First-principles data

* cyclo-C(CHCH₃)CHCHCHCH adsorption structure on Mo(110): rev-vdW-DF2 shortest bond from adsorbate C to surface Mo 2.19 Å, longest C-C bond length within the adsorbate 1.52 Å